Computed values

According to optB88-vdW//r2SCAN+rVV10, the reaction AlMe3 → C3H8Al* + H* (by C-H scission; AlMe3 = trimethylaluminium) at a full inhibitor layer of butanethiol (bound by BuSH → C4H9* + S* + ½ H2; 2.7 per nm²) on bare W(110) (1.48 nm² cell) (remark: not checked against measurements; its electronic state is in doubt; the inhibitors move aside, over an unknown barrier) has a ΔE_rxn (separated reactants → adsorbed products) of -1.28 eV. According to RPBE//rev-vdW-DF2, the reaction BHCl2* → BCl2* + H* on Rh(111) (remark: not checked against measurements) has a surface reaction energy ΔE, each adsorbate in its own cell of -0.24 eV. At the r2SCAN+rVV10//rev-vdW-DF2 level, *MoO2(HCl)(NH2) → *MoO2(NH2) + *HCl on β-Mo2N(001) (Mo/N-terminated) (remark: this method puts whole depositions too far uphill; a bond is so stretched that an adsorbate may be little more than its pieces) shows a surface reaction energy ΔE, each adsorbate in its own cell of -0.12 eV. At the RPBE//rev-vdW-DF2 level, the elementary step Ti(CH3)Cl3* + SiCl3* → Ti(CH3)Cl2* + SiCl4* on Si-terminated C54-TiSi2(111) (remark: this method puts whole depositions too far uphill; a pose that displaces a surface atom is lower) shows a surface reaction energy ΔE, each adsorbate in its own cell of 0.74 eV.